First-principles data

| Compound | Space group | Case | Method | Remark | Result |
|---|---|---|---|---|---|
| Ni2Co2Ru(100) | C2/m, #12 | 10.8 Å film | HSE12s | doubtful: the cells may be in different spin or electronic states, so their differences needn't come from the stated change | mean density of states in a window of roughly ±0.2 eV centred on EF 0.238 states/eV per atom; spin polarisation of the electronic states near the Fermi level 8.53 %; maximum site-projected spin moment 2.451 μB |
| γ-lithium iron(III) oxide(001) | - | 6.1 Å film | GGA-PBEsol | - | mean density of states in a window of roughly ±0.2 eV centred on EF 0.408 states/eV per atom; spin polarisation of the electronic states near the Fermi level -43.71 %; maximum site-projected spin moment 3.515 μB |
| ScGa | Cmcm | - | DFT-LDA | - | mean density of states in a window of roughly ±0.2 eV centred on EF 0.863 states/eV per atom; avg. Fermi velocity vF 2.974 10⁵ m/s |
| W3V2Ti2(10-11) | R-3m, #166 | 11.2 Å film | r²SCAN | - | mean density of states in a window of roughly ±0.2 eV centred on EF 0.889 states/eV per atom; spin polarisation of the electronic states near the Fermi level -16.83 %; maximum site-projected spin moment 2.072 μB |
| Ni5Pt(110) | P4/mmm, #123 | 10.9 Å film | r²SCAN | - | mean density of states in a window of roughly ±0.2 eV centred on EF 1.178 states/eV per atom; spin polarisation of the electronic states near the Fermi level -75.14 %; maximum site-projected spin moment 0.977 μB |
| CoZr2Sc(100) | Pnma, #62 | 6.2 Å film | DFT-LDA | - | mean density of states in a window of roughly ±0.2 eV centred on EF 1.451 states/eV per atom |
| ScZrZn2 | Fm-3m | (110) surface, 9.3 Å film | DFT-LDA | - | mean density of states in a window of roughly ±0.2 eV centred on EF 0.923 states/eV per atom |
| TiScO | P4/nmm, #129 | - | MS0 | - | mean density of states in a window of roughly ±0.2 eV centred on EF 0.708 states/eV per atom |
| IrRuLa4(100) | Cmmm, #65 | 9.4 Å film | HSE | - | mean density of states in a window of roughly ±0.2 eV centred on EF 0.517 states/eV per atom |
| Sn4PtIr(101) | P4/mmm, #123 | 11.1 Å film | r2SCAN+rVV10 | - | mean density of states in a window of roughly ±0.2 eV centred on EF 0.247 states/eV per atom |
| WTi2Si2 | P4/mbm, #127 | - | HSE | - | mean density of states in a window of roughly ±0.2 eV centred on EF 0.283 states/eV per atom |
| In2NiPt3La2(11-20) | P3m1, #156 | 11.4 Å film | GGA-PBEsol | - | mean density of states in a window of roughly ±0.2 eV centred on EF 0.481 states/eV per atom |
| Ir3VTi4(100) | I4/mmm, #139 | 10.8 Å film | GGA-PBEsol | - | mean density of states in a window of roughly ±0.2 eV centred on EF 0.773 states/eV per atom; spin polarisation of the electronic states near the Fermi level -1.53 %; maximum site-projected spin moment 2.026 μB |
| Co5Ge3 | P63/mcm | (10-11) surface, 9.3 Å film | HSE | - | mean density of states in a window of roughly ±0.2 eV centred on EF 0.111 states/eV per atom; spin polarisation of the electronic states near the Fermi level 88.81 %; maximum site-projected spin moment 1.956 μB |
| MoTa3 | Imma, #74 | - | OFR2 | - | mean density of states in a window of roughly ±0.2 eV centred on EF 1.033 states/eV per atom |
| Bi4Y5Se(100) | I4/m, #87 | 9.7 Å film | vdW-DF-cx | doubtful | mean density of states in a window of roughly ±0.2 eV centred on EF 0.402 states/eV per atom |
| In2Y6C | Fm-3m, #225 | - | GGA-PBEsol | - | mean density of states in a window of roughly ±0.2 eV centred on EF 0.701 states/eV per atom; G_VRH 43.63 GPa; aggregate Young's modulus Y (VRH) 106.2 GPa; elastic stiffness coefficient c11 112.8 GPa; elastic stiffness coefficient c12 37.27 GPa; elastic stiffness coefficient c44 48.07 GPa |
| Co3Fe4 | - | (001)-oriented film, about 10 Å thick ({100} on the underlying cubic axes), with Ru for the outermost Fe | HSE | - | mean density of states in a window of roughly ±0.2 eV centred on EF 0.509 states/eV per atom; spin polarisation of the electronic states near the Fermi level -55.69 %; maximum site-projected spin moment 3.288 μB |
| Al4NiRh2Ru(110) | P4mm, #99 | 6.3 Å film | r2SCAN+rVV10 | - | mean density of states in a window of roughly ±0.2 eV centred on EF 0.408 states/eV per atom |
| NbW2TiO8 | - | (010)-oriented film, about 10 Å thick (on the ordered crystal's own axes), with S for the outermost O | r²SCAN | - | mean density of states in a window of roughly ±0.2 eV centred on EF 0.475 states/eV per atom |
| Mg2AuAg | - | (110) film, about 9 Å thick, with Pd for the outermost Ag | TM | doubtful | mean density of states in a window of roughly ±0.2 eV centred on EF 0.399 states/eV per atom |
| Sn4Ni2Co(110) | C2/m, #12 | 7.6 Å film | HSE03 | - | mean density of states in a window of roughly ±0.2 eV centred on EF 0.555 states/eV per atom |
| Ru3TiSc2Si3(010) | Amm2, #38 | 11.6 Å film | HSE | - | mean density of states in a window of roughly ±0.2 eV centred on EF 0.391 states/eV per atom |
| SnZnRhIr | - | (110)-oriented film, about 9 Å thick, with Co for the outermost Ir | HSE | - | mean density of states in a window of roughly ±0.2 eV centred on EF 0.239 states/eV per atom; spin polarisation of the electronic states near the Fermi level -22.88 %; maximum site-projected spin moment 1.844 μB |